With r2SCAN, we obtain for a neutral Cu vacancy in Pt7Cu2 (space group P-31m) (27-atom cell) an avg. 1NN radial relaxation around the defect (+ outward, − inward) of -0.025 Å and a displacement d_max of the most displaced host atom of 0.037 Å.
With PBEsol, we obtain for B₄Mg₂Rh₅ (space group Fmmm) a bulk modulus B0 of 178 GPa.
With PBEsol, we obtain for Ru substituting for Ir (site 1 of 3) in La2Ir4InGa3 (space group P-4m2) (25% Ru) a D(E) averaged from about 0.4 eV below to about 0.4 eV above EF of 0.541 states/eV per atom.
With HISS, we obtain for a (101̄0)-oriented Br₃CsMg surface (space group P6₃/mmc) (13.1 Å film) a calculated VBM–CBM gap of 5.90 eV.
Calculations on Y3Rh2NiIn3 (space group P-62m) with PET-OMat-S (machine-learned potential) (remark: without LO-TO splitting) yield a highest Γ-point phonon frequency of 182 1/cm.
With PBEsol, we obtain for a neutral Ga-on-Se antisite defect (next to 3 Mn) in GaMn₃Se₈V (space group R3m) (26-atom cell) (remark: doubtful) a D(E) averaged from about 0.4 eV below to about 0.4 eV above EF of 0.536 states/eV per atom, an electron spin polarization in an energy window around EF of -16.57 %, a cell spin magnetic moment of 12.92 μB and a largest single-site spin moment (m_max) of 2.486 μB.
Calculations on the (10-10) surface of CaMgIn (space group P-62m) (13.8 Å film) with HSE06 (remark: doubtful: it includes the strain energy of another functional's geometry) yield a surface energy per unit area of 0.87 J m-2.
Calculations on H at the O position (next to 1 V) in cubic O₇V₂Zr (space group Pa3̄) (1 in 28) with vdW-DF-cx yield a cell spin magnetic moment of 0.999 μB and a largest single-site spin moment (m_max) of 0.733 μB.
Calculations on the (110) surface of YMnAu4 (space group P4/mmm) (10.0 Å film) with LDA yield a total magnetic moment per atom of 0.69 μB per atom.
Calculations on a (010)-oriented N₃Ti₂V surface (space group P2₁/m) (7.4 Å film) with r2SCAN yield a D(E) averaged from about 0.2 eV below to about 0.2 eV above EF of 0.561 states/eV per atom.
Calculations on the (010) surface of VAlO3 (space group P21/m) (12.2 Å film) with PET-OMat-S+D3(BJ) (machine-learned potential) (remark: not the ground state) yield a surface energy per unit area of 1.82 J m-2.
With PBEsol, we obtain for MnRhCoGa (space group F-43m) a D(E) averaged from about 0.2 eV below to about 0.2 eV above EF of 0.503 states/eV per atom, a mean magnitude of the group velocity on the Fermi surface of 2.097 10⁵ m/s, an electron spin polarization in an energy window around EF of 79.19 %, a GH of 92.61 GPa, a VRH Young's modulus of 242.9 GPa and a C11 of 287.9 GPa.